DFT results

HSE06+D3 run on ordered Cd0.8Zn0.2S in R3m, rhombohedral finished: E_f = -0.77 eV atom⁻¹
PBEsol run on Ti3Si in P42/n finished: E_f = -0.53 eV atom⁻¹
r2SCAN+rVV10 run on Bi2LaO4I in P4/mmm, tetragonal finished: E_f = -2.11 eV atom⁻¹
revTPSS run on Fe2CaSi2 in I4/mmm, tetragonal finished: E_f = -0.43 eV atom⁻¹